vacant O site in amorphous InGaZnO$_4$ (3 K/ps quench), realization no. 6 of the 168-atom cell; DD-PBE0 + transition-state theory with r²SCAN prefactors (remark: a learned potential made the glass; not checked against measurements); log10 of the defect's diffusivity in cm²/s (charge +2, at 100 °C): -21.3; log10 of the defect's diffusivity in cm²/s (charge +2, at 200 °C): -17.1; log10 of the defect's diffusivity in cm²/s (charge +2, at 300 °C): -14.3; log10 of the defect's diffusivity in cm²/s (charge +2, at 400 °C): -12.5